Computed values

Ba3CaTi4O10 (barium calcium titanium oxide) (space group I4/mmm, no. 139), constrained to the Ba3EuTi4O10 lattice / MACE-MPA-0 (machine-learned potential) / elastic stiffness constant C44 45.11 GPa / VRH Poisson's ratio 0.307 / polycrystalline longitudinal sound velocity 5.934 km s⁻¹ / vt (polycrystal) 3.134 km s⁻¹ / Debye temperature ΘD from the average sound velocity 425.2 K